Within r2SCAN meta-GGA, Cl2 Li2 Se2 Sn1 (P-3m1) is found to have a D_calc of 3.64 g/cm³, an energy relative to the most stable decomposition products of 32 meV per atom and a crystal binding energy relative to isolated atoms of 3.34 eV atom⁻¹.
Within r2SCAN meta-GGA, Cu1 Ge2 P3 (Cc) (temperature: 300) is found to have a lattice thermal conductivity κ_L in the c direction at 300 K from the phonon BTE with the r2SCAN functional of 37.22 W/(m K). As measured, Cu1 Ge2 P3 (phase not stated) has a thermal conductivity of 3.76 W/(m K) (300 K).
Within AMSET without the carriers' screening of phonons (r2SCAN's bands fitted to HSE06's, with spin-orbit coupling), scheelite-type PbWO4 (I41/a) (temperature: 900, bands: hse06, carriers: electrons, doping: 19) is found to have an electron mobility at 900 K (AMSET) of 1 cm²/Vs, an AMSET electron mobility along the second-best axis at 900 K of 2 cm²/Vs, a ratio of POP to total scattering rate for electrons in the pristine crystal at T = 900 K of 100 %, a 1/τ_POP (electrons, pure crystal, 900 K) of 1038.2 per ps, an AMSET-calculated mobility at 900 K for an electron concentration of 10¹⁹ cm⁻³ of 1 cm²/Vs and an electrical conductivity σ calculated with AMSET for 10¹⁹ cm⁻³ electron doping at 900 K of 2 S/cm.
the (310) As1 F1 La1 surface (Cmce) was studied in r2SCAN meta-GGA (remark: perhaps lowered by a distortion), where its specific surface energy equals 0.48 J m-2.
magnesia (MgO) (P6_3/mmc) was studied in r2SCAN meta-GGA, where its D_calc equals 3.59 g/cm³, its energy relative to the most stable decomposition products equals 41 meV per atom and its crystal binding energy relative to isolated atoms equals 5.21 eV atom⁻¹. Measurements on MgO (Fm-3m) find a cohesive energy of 238.9 kcal/mol (enthalpy of atomisation at 298 K). Measurements on MgO (periclase, Fm-3m) find a density of 3.5 g/cm³.
Fe7 Si6 (R-3) was studied in r2SCAN meta-GGA, where its bulk elastic modulus equals 271 GPa.
Within r2SCAN meta-GGA, H1 S1 Sc1 (P4_2mc) is found to have a D_calc of 3.46 g/cm³, an energy relative to the most stable decomposition products of 9 meV per atom and a crystal binding energy relative to isolated atoms of 4.66 eV atom⁻¹.
Within GGA-PBEsol, Cu1 Ni2 Y1 Zn2 (Cmmm) is found to have a D_calc of 7.70 g/cm³, an energy relative to the most stable decomposition products of -4 meV per atom and a total DOS at the Fermi energy of 0.50 per eV per atom.
calcite-type AlBO3 (R-3c) (temperature: 300) was studied in r2SCAN meta-GGA, where its lattice thermal conductivity κ_L in the c direction at 300 K from the phonon BTE with the r2SCAN functional equals 42.54 W/(m K) and its lattice heat conductivity over linear thermal expansivity (λ_lat/α) at 300 K with the r2SCAN functional equals 8.36 MW/m.
molybdenum triboride (MoB3) (R-3m) was studied in isotropic Eliashberg theory in r2SCAN, where its isotropic Eliashberg T_c equals 0.0 K.
Within r2SCAN, Reuss's bound at 300 K, Dy1 Mg6 Yb1 (P4/mmm) is found to have a bulk modulus (Reuss bound) at 300 K calculated with r²SCAN of 36.6 GPa.
Within r2SCAN+rVV10, In1 P1 Se2 Zn2 (Imm2) is found to have a volume of 23.5 Å³ per atom.